Computed values

| Compound | Symmetry | Theory | Result |
|---|---|---|---|
| La4Te7 | Cmm2 | r2SCAN | near-Fermi-level density of states (DOS, window half-width ≈ 0.4 eV) 0.148 states/eV per atom |
| Pd3Pt12Cr | P4/mmm, #123 | r2SCAN | near-Fermi-level density of states (DOS, window half-width ≈ 0.4 eV) 1.312 states/eV per atom; spin polarization ratio near the Fermi energy 18.78 %; highest spin magnetic moment among all atomic sites 3.070 Bohr magnetons |